Crystal	Case	Theory	Remark	Result
the gas-phase reaction Co(CO)2(NO)(CNMe) → Co(CO)2(NO) + CNMe	CNMe: methyl isocyanide	ωB97M-V//PBE0-D3(BJ)	this method missed its lab check; the functionals disagree widely; spin-contaminated	bond-breaking enthalpy at 298 K 133.2 kJ mol⁻¹; reaction Gibbs free energy at 298 K and 1 bar 88 kJ mol⁻¹; reaction Gibbs free energy at 500 K and 1 bar 55 kJ mol⁻¹; reaction Gibbs free energy at 700 K and 1 bar 22 kJ mol⁻¹
gas-phase reaction ZnH2 → ZnH + H	-	ωB97M-V//PBE0-D3(BJ)	-	bond-breaking enthalpy at 298 K 333.4 kJ mol⁻¹; reaction Gibbs free energy at 298 K and 1 bar 298 kJ mol⁻¹; reaction Gibbs free energy at 500 K and 1 bar 274 kJ mol⁻¹; reaction Gibbs free energy at 700 K and 1 bar 249 kJ mol⁻¹
the gas-phase reaction SiF2Cl2 → SiFCl2 + F	-	PBE0-D3(BJ)	-	bond-breaking enthalpy at 298 K 629.2 kJ mol⁻¹; ΔS_rxn at 298 K and 1 bar 153 J/(mol K)
the gas-phase reaction Zr(OMe)3(SH) → Zr(OMe)3 + SH	-	CCSD(T)//PBE0-D3(BJ)	not checked against measurements	bond-breaking enthalpy at 298 K 376.9 kJ mol⁻¹
gas-phase reaction AuMe(py) → AuMe + pyridine	py: pyridine	ωB97M(2)//PBE0-D3(BJ)	this method missed its lab check	bond-breaking enthalpy at 298 K 141.5 kJ mol⁻¹
the gas-phase reaction BiMe2(iBu) → BiMe2 + iBu	-	CCSD(T)//PBE0-D3(BJ)	not checked against measurements	bond-breaking enthalpy at 298 K 210.0 kJ mol⁻¹
gas-phase reaction Ru(dmp)2 → Ru(dmp) + dmp	dmp: 3-dimethylaminopropyl	ωB97M-V//PBE0-D3(BJ)	not checked against measurements; unsure, as CCSD(T) disagrees; a ground state's spin is unsure	bond-breaking enthalpy at 298 K 376.2 kJ mol⁻¹; reaction Gibbs free energy at 298 K and 1 bar 301 kJ mol⁻¹; reaction Gibbs free energy at 500 K and 1 bar 250 kJ mol⁻¹; reaction Gibbs free energy at 700 K and 1 bar 200 kJ mol⁻¹
gas-phase reaction Hf(NMe2)2(OiPr)2 → Hf(NMe2)2(OiPr) + OiPr	-	PBE0-D3(BJ)	not checked against measurements	bond-breaking enthalpy at 298 K 485.4 kJ mol⁻¹; ΔS_rxn at 298 K and 1 bar 183 J/(mol K)
the gas-phase reaction GaCl2(NiPr2) → GaCl2 + NiPr2	-	r²SCAN-D4//PBE0-D3(BJ)	not checked against measurements	bond-breaking enthalpy at 298 K 279.4 kJ mol⁻¹
the gas-phase reaction AsH2Me → AsH2 + Me	-	CCSD(T)//PBE0-D3(BJ)	-	bond-breaking enthalpy at 298 K 260.8 kJ mol⁻¹
gas-phase reaction SiCpH3 → SiCpH2 + H	-	ωB97M-V//PBE0-D3(BJ)	-	bond-breaking enthalpy at 298 K 387.0 kJ mol⁻¹; reaction Gibbs free energy at 298 K and 1 bar 350 kJ mol⁻¹; reaction Gibbs free energy at 500 K and 1 bar 325 kJ mol⁻¹; reaction Gibbs free energy at 700 K and 1 bar 298 kJ mol⁻¹
gas-phase reaction Ti(C5Me5)(NEt2)3 → Ti(C5Me5)(NEt2)2 + NEt2	-	PBE0-D3(BJ)	not checked against measurements	bond-breaking enthalpy at 298 K 223.0 kJ mol⁻¹; ΔS_rxn at 298 K and 1 bar 254 J/(mol K)
gas-phase reaction AuMe3(vtms) → AuMe3 + SiMe3(vinyl)	vtms: vinyltrimethylsilane	ωB97M(2)//PBE0-D3(BJ)	this method missed its lab check	bond-breaking enthalpy at 298 K 97.2 kJ mol⁻¹
gas-phase reaction Sb(OH)3 → Sb(OH)2 + OH	-	r²SCAN-D4//PBE0-D3(BJ)	not checked against measurements	bond-breaking enthalpy at 298 K 370.4 kJ mol⁻¹
gas-phase reaction Mn(thd)2 → Mn(thd) + thd	thd: 2,2,6,6-tetramethyl-3,5-heptanedionato	r²SCAN-D4//PBE0-D3(BJ)	not checked against measurements	bond-breaking enthalpy at 298 K 435.8 kJ mol⁻¹
the gas-phase reaction Bi(vinyl)3 → Bi(vinyl)2 + vinyl	-	ωB97M(2)//PBE0-D3(BJ)	not checked against measurements	bond-breaking enthalpy at 298 K 241.6 kJ mol⁻¹
the gas-phase reaction Ir(nacnac)3 → Ir(nacnac)2 + nacnac	nacnac: N,N'-dimethyl-2,4-pentanediiminato	PBE0-D3(BJ)	not checked against measurements	bond-breaking enthalpy at 298 K 346.8 kJ mol⁻¹; ΔS_rxn at 298 K and 1 bar 270 J/(mol K)
the gas-phase reaction SiMe2F2 → SiMeF2 + Me	-	ωB97M-V//PBE0-D3(BJ)	-	bond-breaking enthalpy at 298 K 417.3 kJ mol⁻¹; reaction Gibbs free energy at 298 K and 1 bar 367 kJ mol⁻¹; reaction Gibbs free energy at 500 K and 1 bar 333 kJ mol⁻¹; reaction Gibbs free energy at 700 K and 1 bar 298 kJ mol⁻¹
gas-phase reaction ScF2 → ScF + F	-	PBE0-D3(BJ)	not checked against measurements; a ground state's spin is unsure	bond-breaking enthalpy at 298 K 625.0 kJ mol⁻¹; ΔS_rxn at 298 K and 1 bar 105 J/(mol K)
gas-phase reaction Mg(SiMe3)2 → Mg(SiMe3) + SiMe3	-	PBE0-D3(BJ)	not checked against measurements	bond-breaking enthalpy at 298 K 208.5 kJ mol⁻¹; ΔS_rxn at 298 K and 1 bar 167 J/(mol K)
the gas-phase reaction SeCl(NEtMe) → SeCl + NEtMe	-	ωB97M-V//PBE0-D3(BJ)	not checked against measurements	bond-breaking enthalpy at 298 K 224.1 kJ mol⁻¹; reaction Gibbs free energy at 298 K and 1 bar 173 kJ mol⁻¹; reaction Gibbs free energy at 500 K and 1 bar 138 kJ mol⁻¹; reaction Gibbs free energy at 700 K and 1 bar 103 kJ mol⁻¹
gas-phase reaction Zn(SiMe3)Cl → ZnCl + SiMe3	-	CCSD(T)//PBE0-D3(BJ)	-	bond-breaking enthalpy at 298 K 313.7 kJ mol⁻¹
gas-phase reaction GaH2Me → GaHMe + H	-	r²SCAN-D4//PBE0-D3(BJ)	not checked against measurements	bond-breaking enthalpy at 298 K 327.2 kJ mol⁻¹
gas-phase reaction HfCl3Br → HfCl3 + Br	-	ωB97M(2)//PBE0-D3(BJ)	not checked against measurements	bond-breaking enthalpy at 298 K 436.8 kJ mol⁻¹